Computed values

DFT-r2SCAN run on TaCuGa in Amm2 finished: absorption of a small sphere in water (400 to 700 nm) = 15 μm²/μm³, absorption of a small sphere in water (700 to 1350 nm) = 3.9 μm²/μm³
DFT-r2SCAN run on Co2MnIn in P4/mmm finished: absorption of a small sphere in water (400 to 700 nm) = 11 μm²/μm³, absorption of a small sphere in water (700 to 1350 nm) = 5.9 μm²/μm³
DFT-r2SCAN run on Sr2Rh4PdSn3 in P-4m2 finished: absorption of a small sphere in water (400 to 700 nm) = 21 μm²/μm³, absorption of a small sphere in water (700 to 1350 nm) = 6.0 μm²/μm³
DFT-r2SCAN run on W3Al in Cmcm finished: absorption of a small sphere in water (400 to 700 nm) = 8.9 μm²/μm³, absorption of a small sphere in water (700 to 1350 nm) = 3.4 μm²/μm³
DFT-r2SCAN run on Mg3PdAl3Sn2 in P-62m finished: absorption of a small sphere in water (400 to 700 nm) = 9.7 μm²/μm³, absorption of a small sphere in water (700 to 1350 nm) = 2.3 μm²/μm³
r2SCAN+rVV10 run on Au2Bi3 in P21/m finished: absorption of a small sphere in water (400 to 700 nm) = 14 μm²/μm³, absorption of a small sphere in water (700 to 1350 nm) = 2.9 μm²/μm³
r2SCAN+rVV10 run on KCd4Sb3 in R-3m finished: absorption of a small sphere in water (400 to 700 nm) = 8.0 μm²/μm³, absorption of a small sphere in water (700 to 1350 nm) = 3.0 μm²/μm³
DFT-r2SCAN run on Hf4IrAs in P4/mcc finished: absorption of a small sphere in water (400 to 700 nm) = 15 μm²/μm³, absorption of a small sphere in water (700 to 1350 nm) = 5.1 μm²/μm³
DFT-r2SCAN run on ScMnRu2C in P4/mmm finished: absorption of a small sphere in water (400 to 700 nm) = 9.9 μm²/μm³, absorption of a small sphere in water (700 to 1350 nm) = 5.2 μm²/μm³
DFT-r2SCAN run on MgHfRhIn in P4mm finished: absorption of a small sphere in water (400 to 700 nm) = 12 μm²/μm³, absorption of a small sphere in water (700 to 1350 nm) = 4.0 μm²/μm³
DFT-r2SCAN run on MnRh4In3 in P4/mmm finished: absorption of a small sphere in water (400 to 700 nm) = 16 μm²/μm³, absorption of a small sphere in water (700 to 1350 nm) = 5.6 μm²/μm³
DFT-r2SCAN run on Hf5SnSb2 in I4/mcm finished: absorption of a small sphere in water (400 to 700 nm) = 15 μm²/μm³, absorption of a small sphere in water (700 to 1350 nm) = 5.8 μm²/μm³